First-principles data

C12H6N2S4 (#14) by r2SCAN+rVV10 => electrons per atom (filled shells, C 2p) 2.7, band centre from the valence band top (filled shells, C 2p) -5.60 eV, electrons per atom (filled shells, H 1s) 0.7, band centre from the valence band top (filled shells, H 1s) -7.03 eV, electrons per atom (filled shells, N 2p) 3.5, band centre from the valence band top (filled shells, N 2p) -4.67 eV
Ba3In4Sn7 (C2/m) by r²SCAN => electrons per atom (filled shells, Ba 5p) 6.0, band centre from the Fermi level (filled shells, Ba 5p) -14.33 eV, electrons per atom (filled shells, In 5s) 1.3, band centre from the Fermi level (filled shells, In 5s) -5.54 eV, electrons per atom (filled shells, In 5p) 2.1, band centre from the Fermi level (filled shells, In 5p) -3.43 eV
Ca3NiCu3 (#12) by r²SCAN => electrons per atom (filled shells, Ni 3d) 9.1, band centre from the Fermi level (filled shells, Ni 3d) -1.43 eV, electrons per atom (filled shells, Cu 3d) 9.8, band centre from the Fermi level (filled shells, Cu 3d) -3.03 eV
Ca2MnAl2Si3O12(OH) (#11) by r2SCAN+U => electrons per atom (filled shells, Mn 3d) 4.9, band centre from the valence band top (filled shells, Mn 3d) -3.28 eV, electrons per atom (filled shells, Al 3p) 0.7, band centre from the valence band top (filled shells, Al 3p) -4.90 eV, electrons per atom (filled shells, H 1s) 0.3, band centre from the valence band top (filled shells, H 1s) -6.74 eV
Y2Pd3ZnSn4 (#115) by r²SCAN => electrons per atom (filled shells, Y 4d) 2.0, band centre from the Fermi level (filled shells, Y 4d) -2.14 eV, electrons per atom (filled shells, Pd 4d) 9.4, band centre from the Fermi level (filled shells, Pd 4d) -3.48 eV, electrons per atom (filled shells, Zn 3d) 10, band centre from the Fermi level (filled shells, Zn 3d) -7.62 eV
K3Am(PO4)2 (#11) by r²SCAN => electrons per atom (filled shells, P 3p) 1.1, band centre from the valence band top (filled shells, P 3p) -6.41 eV, electrons per atom (filled shells, O 2p) 5.0, band centre from the valence band top (filled shells, O 2p) -4.07 eV
La8Ir3Te4S (#166) by r2SCAN+rVV10 => electrons per atom (filled shells, Te 5s) 1.6, band centre from the Fermi level (filled shells, Te 5s) -11.54 eV, electrons per atom (filled shells, Te 5p) 4.5, band centre from the Fermi level (filled shells, Te 5p) -3.21 eV, electrons per atom (filled shells, S 3p) 4.6, band centre from the Fermi level (filled shells, S 3p) -4.47 eV
Ta5Ni4As4 (#87) by r²SCAN => electrons per atom (filled shells, As 4p) 3.7, band centre from the Fermi level (filled shells, As 4p) -5.77 eV
Li2Mn3RhO8 (#12) by r2SCAN+U => electrons per atom (filled shells, Mn 3d) 4.8, band centre from the valence band top (filled shells, Mn 3d) -5.09 eV, electrons per atom (filled shells, Rh 4d) 7.3, band centre from the valence band top (filled shells, Rh 4d) -2.80 eV, electrons per atom (filled shells, O 2p) 5.0, band centre from the valence band top (filled shells, O 2p) -4.55 eV
K3SeF7 (#127) by r²SCAN => electrons per atom (filled shells, K 3p) 6.0, band centre from the valence band top (filled shells, K 3p) -11.09 eV, electrons per atom (filled shells, Se 4p) 1.7, band centre from the valence band top (filled shells, Se 4p) -6.50 eV, electrons per atom (filled shells, F 2p) 5.6, band centre from the valence band top (filled shells, F 2p) -3.05 eV
C8H6N2O3 (P21/c) by r2SCAN+rVV10 => electrons per atom (filled shells, C 2p) 2.5, band centre from the valence band top (filled shells, C 2p) -5.43 eV, electrons per atom (filled shells, H 1s) 0.5, band centre from the valence band top (filled shells, H 1s) -7.01 eV, electrons per atom (filled shells, O 2p) 4.6, band centre from the valence band top (filled shells, O 2p) -5.04 eV
CaAl2F8 (#15) by r²SCAN => electrons per atom (filled shells, Al 3p) 0.5, band centre from the valence band top (filled shells, Al 3p) -3.27 eV, electrons per atom (filled shells, F 2p) 5.7, band centre from the valence band top (filled shells, F 2p) -1.85 eV
La4GaTeSe2 (P2/m) by r2SCAN+rVV10 => electrons per atom (filled shells, Ga 4p) 2.2, band centre from the Fermi level (filled shells, Ga 4p) -0.82 eV, electrons per atom (filled shells, Te 5s) 1.5, band centre from the Fermi level (filled shells, Te 5s) -11.99 eV, electrons per atom (filled shells, Te 5p) 4.3, band centre from the Fermi level (filled shells, Te 5p) -3.71 eV
PbCo2(HPO3)3 (#8) by r2SCAN+U => electrons per atom (filled shells, H 1s) 1.1, band centre from the valence band top (filled shells, H 1s) -4.61 eV, electrons per atom (filled shells, P 3p) 1.5, band centre from the valence band top (filled shells, P 3p) -5.90 eV, electrons per atom (filled shells, O 2p) 5.1, band centre from the valence band top (filled shells, O 2p) -3.42 eV
Rb2NaRhH6 (#164) by r²SCAN => electrons per atom (filled shells, Rb 4p) 6.0, band centre from the valence band top (filled shells, Rb 4p) -10.18 eV, electrons per atom (filled shells, Rh 4d) 8.4, band centre from the valence band top (filled shells, Rh 4d) -0.89 eV, electrons per atom (filled shells, H 1s) 1.3, band centre from the valence band top (filled shells, H 1s) -1.79 eV
MnRhTiS4 (#8) by r²SCAN => electrons per atom (filled shells, Mn 3d) 5.3, band centre from the Fermi level (filled shells, Mn 3d) -3.55 eV, electrons per atom (filled shells, Rh 4d) 7.9, band centre from the Fermi level (filled shells, Rh 4d) -3.47 eV, electrons per atom (filled shells, Ti 3d) 2.7, band centre from the Fermi level (filled shells, Ti 3d) -3.59 eV